Relaxed structures from a DFT study of these cases:
- the reaction YH* + F* + H2(g) → YH2* + HF(g) at a top Y atom (originally bonded to 3 O and 3 F) on fluorinated bixbyite Y2O3(111), with 3.1 F per nm²
- the reaction YH2* + F* → Y vacancy + YH2F(g) at a top Y atom (originally bonded to 3 O and 3 F) on fluorinated bixbyite Y2O3(111), with 3.1 F per nm²
- the reaction Y* + 3 F* → Y vacancy + YF3(g) at a top Y atom (originally bonded to 3 O and 3 F) on fluorinated bixbyite Y2O3(111), with 3.1 F per nm²
- the reaction Y* + 3 F* + 2 H2(g) → Y vacancy + YH2F(g) + 2 HF(g) at a top Y atom (originally bonded to 3 O and 3 F) on fluorinated bixbyite Y2O3(111), with 3.1 F per nm²
- the reaction YH* + F* + SiH4(g) → YH2* + SiH3F(g) at a top Y atom (originally bonded to 3 O and 3 F) on fluorinated bixbyite Y2O3(111), with 3.1 F per nm²
- the reaction Y* + 3 F* + 2 SiH4(g) → Y vacancy + YH2F(g) + 2 SiH3F(g) at a top Y atom (originally bonded to 3 O and 3 F) on fluorinated bixbyite Y2O3(111), with 3.1 F per nm²
- a top Y atom (originally bonded to 3 O and 3 F) carrying 1 H (the surface has 1 F fewer) on fluorinated bixbyite Y2O3(111), with 3.1 F per nm²
- a top Y atom (originally bonded to 3 O and 3 F) carrying 2 H (the surface has 2 F fewer) on fluorinated bixbyite Y2O3(111), with 3.1 F per nm²

They can include metastable forms and reference structures, such as a clean host or a free molecule. Learned potentials proposed many of the starting structures, and made any amorphous part.

A slab (F10H2O66Y48), relaxed in r2SCAN+rVV10 with the first 43 atoms held:
126
Lattice="14.9658 0 0 -7.4829 12.9608 0 0 0 27.5" pbc="T T F"
F 4.047 0.017 6.001
F 12.923 3.493 6
F 5.474 9.456 6.006
F 0.049 6.609 6.212
F -1.782 9.61 6.212
F 1.732 9.696 6.212
O 3.622 6.319 6.573
O -3.82 6.661 6.574
O 0.197 12.935 6.573
O 10.936 0.109 6.799
O 9.258 3.16 6.781
O 2.113 3.43 6.799
O 5.593 3.358 6.781
O 7.597 6.435 6.781
O 9.4 9.412 6.8
Y -1.973 5.538 7.064
Y 3.67 8.479 7.064
Y -1.698 11.896 7.064
Y 3.773 2.04 7.223
Y 7.346 2.067 7.154
Y 11.31 2.242 7.223
Y 9.499 5.325 7.154
Y 5.602 5.561 7.154
Y 7.366 8.671 7.223
Y 0 8.637 7.348
Y 1.765 5.469 7.401
Y -3.626 8.694 7.401
Y 1.86 11.75 7.401
Y 0.272 2.369 7.498
Y -5.563 11.536 7.499
Y 5.291 12.004 7.497
O 1.866 0.789 7.745
O 13.347 1.215 7.743
O 7.237 10.947 7.746
O 5.519 0.789 8.097
O 11.52 4.381 8.097
O -0.263 4.499 8.07
O 5.409 7.783 8.095
O 3.713 10.479 8.072
O -3.451 10.934 8.072
O -1.658 7.551 8.281
O 1.77 7.746 8.28
O -0.112 10.617 8.281
O 7.582 2.317 9.299
O 5.698 5.233 9.3
O 9.166 5.404 9.299
O 11.037 1.945 9.46
O 3.651 2.426 9.46
O 7.759 8.583 9.461
O 2.037 5.151 9.617
O -4.04 8.616 9.617
O 2 12.146 9.618
O 0.248 2.14 9.718
O -5.751 11.669 9.718
O 5.501 12.101 9.717
Y 2.12 0.933 10.093
Y 13.095 1.362 10.094
Y 7.234 10.657 10.096
Y 5.635 1.336 10.187
Y 10.99 4.206 10.188
Y 5.824 7.41 10.187
Y 0.003 4.321 10.298
Y 7.482 4.318 10.346
Y -3.742 10.793 10.299
Y 3.736 10.801 10.3
Y 9.144 1.224 10.456
Y 3.971 4.425 10.459
Y 1.874 7.281 10.511
Y 9.331 7.304 10.457
Y -2.113 7.693 10.511
Y 0.236 10.939 10.512
O -0.237 6.487 10.882
O 1.983 9.509 10.885
O -1.748 9.919 10.886
O 4.031 0.01 10.985
O 12.938 3.476 10.994
O 5.482 9.464 10.99
O 7.206 0.056 11.171
O 11.311 6.209 11.171
O 3.93 6.687 11.173
O 5.789 3.225 11.374
O 9.275 3.399 11.374
O 7.382 6.331 11.373
O 13.18 0.867 12.331
O 1.656 1.096 12.326
O 7.616 10.985 12.337
O 9.549 0.851 12.547
O 0.273 4.134 12.515
O 9.453 7.844 12.547
O -4.043 10.661 12.522
O 3.769 11.126 12.524
O 3.442 4.258 12.551
O 1.628 7.447 12.839
O -1.845 7.822 12.838
O 0.215 10.641 12.839
Y -0.234 6.252 13.114
Y 2.182 9.626 13.117
Y -1.951 10.032 13.119
Y 0.001 0.005 13.237
Y -1.761 3.16 13.203
Y 5.624 9.845 13.199
Y -3.855 12.907 13.194
Y 3.644 6.405 13.403
Y -3.755 6.595 13.401
Y 0.107 12.911 13.402
Y 11.297 0.152 13.546
Y 9.359 3.067 13.524
Y 5.458 3.318 13.525
Y 7.627 6.568 13.524
Y 9.18 9.709 13.548
Y 1.96 3.088 13.552
O -2.088 5.202 13.812
O 4.017 8.545 13.814
O -1.929 12.162 13.814
O 7.359 2.188 13.887
O 9.388 5.277 13.887
O 5.699 5.488 13.887
O 3.808 1.969 14.056
O 11.353 2.313 14.053
O 7.285 8.67 14.051
F -0.057 2.037 14.388
H 5.759 11.884 14.388
H -5.686 12.01 14.389
F 1.93 5.191 14.572
F -3.944 8.685 14.565
F 2.009 12.038 14.57

A slab (F10H2O66Y48), relaxed in r2SCAN+rVV10 with the first 43 atoms held:
126
Lattice="14.9658 0 0 -7.4829 12.9608 0 0 0 27.5" pbc="T T F"
F 4.047 0.017 6.001
F 12.923 3.493 6
F 5.474 9.456 6.006
F 0.049 6.609 6.212
F -1.782 9.61 6.212
F 1.732 9.696 6.212
O 3.622 6.319 6.573
O -3.82 6.661 6.574
O 0.197 12.935 6.573
O 10.936 0.109 6.799
O 9.258 3.16 6.781
O 2.113 3.43 6.799
O 5.593 3.358 6.781
O 7.597 6.435 6.781
O 9.4 9.412 6.8
Y -1.973 5.538 7.064
Y 3.67 8.479 7.064
Y -1.698 11.896 7.064
Y 3.773 2.04 7.223
Y 7.346 2.067 7.154
Y 11.31 2.242 7.223
Y 9.499 5.325 7.154
Y 5.602 5.561 7.154
Y 7.366 8.671 7.223
Y 0 8.637 7.348
Y 1.765 5.469 7.401
Y -3.626 8.694 7.401
Y 1.86 11.75 7.401
Y 0.272 2.369 7.498
Y -5.563 11.536 7.499
Y 5.291 12.004 7.497
O 1.866 0.789 7.745
O 13.347 1.215 7.743
O 7.237 10.947 7.746
O 5.519 0.789 8.097
O 11.52 4.381 8.097
O -0.263 4.499 8.07
O 5.409 7.783 8.095
O 3.713 10.479 8.072
O -3.451 10.934 8.072
O -1.658 7.551 8.281
O 1.77 7.746 8.28
O -0.112 10.617 8.281
O 7.607 2.299 9.314
O 5.711 5.229 9.304
O 9.173 5.401 9.315
O 11.041 1.929 9.487
O 3.638 2.423 9.46
O 7.753 8.601 9.479
O 2.048 5.159 9.61
O -4.02 8.607 9.626
O 1.977 12.145 9.637
O 0.29 2.236 9.668
O -5.686 11.587 9.679
O 5.388 12.089 9.683
Y 2.035 0.879 10.101
Y 13.2 1.328 10.076
Y 7.229 10.757 10.117
Y 5.582 1.357 10.164
Y 11.002 4.185 10.19
Y 5.838 7.432 10.188
Y 0.004 4.338 10.287
Y -3.719 10.79 10.296
Y 3.717 10.792 10.296
Y 7.488 4.315 10.353
Y 9.16 1.22 10.496
Y 3.972 4.417 10.454
Y 1.879 7.253 10.485
Y 9.325 7.319 10.467
Y -2.11 7.691 10.516
Y 0.23 10.94 10.503
H -7.476 12.957 10.825
O -0.234 6.502 10.879
O 1.933 9.493 10.868
O -1.712 9.917 10.94
O 4.022 0.007 10.993
O -2.006 3.482 10.984
O 5.446 9.483 11.01
O 7.159 0.062 11.148
O 11.315 6.201 11.189
O 3.938 6.69 11.172
O 5.793 3.224 11.382
O 9.287 3.358 11.414
O 7.385 6.327 11.386
O 13.108 0.947 12.321
O 1.758 1.185 12.345
O 7.599 10.856 12.372
O 0.276 4.153 12.525
O -4.048 10.649 12.518
O 3.451 4.26 12.555
O 9.451 7.836 12.58
O 3.692 11.13 12.606
O 9.49 0.739 12.692
O 1.636 7.398 12.815
O -1.838 7.82 12.846
Y 0.039 0.001 12.984
O 0.281 10.726 12.995
Y -0.237 6.251 13.112
Y 2.162 9.524 13.054
Y -1.744 3.193 13.191
Y 5.622 9.828 13.22
Y -2 10.019 13.165
Y -3.906 12.925 13.196
Y 7.393 0.043 13.297
Y 11.453 0.234 13.443
Y 3.655 6.389 13.403
Y -3.751 6.597 13.402
Y 5.433 3.348 13.531
Y 7.633 6.567 13.539
Y 1.967 3.091 13.568
Y 9.348 3.071 13.567
Y 9.158 9.716 13.562
O -2.085 5.214 13.836
O 3.997 8.531 13.838
O -1.999 12.15 13.849
O 7.327 2.218 13.911
O 9.392 5.267 13.918
O 5.698 5.502 13.909
O 3.826 1.98 14.1
O 11.351 2.336 14.07
O 7.272 8.648 14.106
F -0.067 1.997 14.3
H 5.764 11.94 14.308
F -5.736 12.026 14.313
F -3.864 8.743 14.55
F 1.956 5.202 14.596

A slab (F10H2O66Y48), relaxed in r2SCAN+rVV10 with the first 43 atoms held:
126
Lattice="14.9658 0 0 -7.4829 12.9608 0 0 0 27.5" pbc="T T F"
F 4.047 0.017 6.001
F 12.923 3.493 6
F 5.474 9.456 6.006
F 0.049 6.609 6.212
F -1.782 9.61 6.212
F 1.732 9.696 6.212
O 3.622 6.319 6.573
O -3.82 6.661 6.574
O 0.197 12.935 6.573
O 10.936 0.109 6.799
O 9.258 3.16 6.781
O 2.113 3.43 6.799
O 5.593 3.358 6.781
O 7.597 6.435 6.781
O 9.4 9.412 6.8
Y -1.973 5.538 7.064
Y 3.67 8.479 7.064
Y -1.698 11.896 7.064
Y 3.773 2.04 7.223
Y 7.346 2.067 7.154
Y 11.31 2.242 7.223
Y 9.499 5.325 7.154
Y 5.602 5.561 7.154
Y 7.366 8.671 7.223
Y 0 8.637 7.348
Y 1.765 5.469 7.401
Y -3.626 8.694 7.401
Y 1.86 11.75 7.401
Y 0.272 2.369 7.498
Y -5.563 11.536 7.499
Y 5.291 12.004 7.497
O 1.866 0.789 7.745
O 13.347 1.215 7.743
O 7.237 10.947 7.746
O 5.519 0.789 8.097
O 11.52 4.381 8.097
O -0.263 4.499 8.07
O 5.409 7.783 8.095
O 3.713 10.479 8.072
O -3.451 10.934 8.072
O -1.658 7.551 8.281
O 1.77 7.746 8.28
O -0.112 10.617 8.281
O 7.572 2.312 9.317
O 5.652 5.21 9.324
O 9.156 5.397 9.304
O 11.047 1.943 9.475
O 3.646 2.429 9.496
O 7.76 8.597 9.469
O 2.058 5.172 9.638
O -4.041 8.6 9.603
O 1.977 12.134 9.63
O 0.306 2.255 9.682
O -5.689 11.589 9.671
O 5.402 12.081 9.677
Y 2.028 0.865 10.079
Y 13.182 1.321 10.123
Y 7.231 10.775 10.13
Y 5.616 1.335 10.18
Y 11.016 4.175 10.198
Y 5.863 7.447 10.169
Y 7.482 4.32 10.342
Y -0.015 4.352 10.282
Y -3.726 10.769 10.262
Y 3.723 10.789 10.301
Y 9.162 1.223 10.472
Y 3.946 4.403 10.53
Y 1.88 7.286 10.501
Y 9.322 7.307 10.453
Y -2.139 7.702 10.481
Y 0.231 10.934 10.518
O -0.224 6.563 10.849
H 0.005 0.036 10.854
O 1.958 9.48 10.944
O -1.742 9.909 10.886
O -1.982 3.49 11.01
O 5.479 9.471 11.004
O -3.443 12.928 10.953
O 7.192 0.053 11.188
O 11.311 6.202 11.172
O 3.956 6.698 11.177
O 5.756 3.235 11.437
O 9.267 3.401 11.389
O 7.379 6.328 11.381
O 12.99 0.908 12.326
O 1.86 1.125 12.33
O 7.634 10.872 12.382
O 0.368 4.27 12.526
O -4.038 10.654 12.513
O 3.745 11.127 12.525
O 9.512 0.859 12.592
O 9.454 7.84 12.557
O 3.433 4.294 12.806
O -1.892 7.845 12.799
O 0.189 10.632 12.858
Y -0.314 6.332 13.042
O 1.676 7.347 13.003
Y 14.91 0.081 13.066
Y -1.958 10.022 13.121
Y -3.878 12.775 13.109
Y 2.191 9.677 13.173
Y 5.665 9.899 13.206
Y -1.76 3.12 13.287
Y 3.811 6.53 13.319
Y -3.754 6.587 13.401
Y 0.098 12.905 13.4
Y 1.753 2.92 13.466
Y 9.351 3.063 13.545
Y 7.694 6.592 13.524
Y 11.3 0.165 13.57
Y 5.498 3.399 13.557
Y 9.149 9.716 13.561
O -2.065 5.237 13.841
O -1.956 12.186 13.821
O 7.317 2.204 13.936
O 9.411 5.275 13.912
O 5.776 5.503 13.916
O 4.044 8.607 13.855
O 11.307 2.325 14.129
O 7.283 8.653 14.107
F 3.834 1.925 14.207
O -0.059 2.01 14.187
F 5.764 11.922 14.329
H -5.677 12.012 14.31
F 1.987 11.915 14.549
F -3.896 8.705 14.553
